Calculated properties

tantalum digermanide (TaGe2) (P6222, #180), spin-orbit: if heavy / Eliashberg theory (on r²SCAN's linear response, with PBEsol's spin-orbit correction) / coherence length without defects: 170 nm / spread of the superconducting gap over the Fermi surface in r2SCAN, with any correction for spin-orbit coupling: 25 % / product of λ and the phonons' mean square energy in r2SCAN, with any correction for spin-orbit coupling: 192 meV²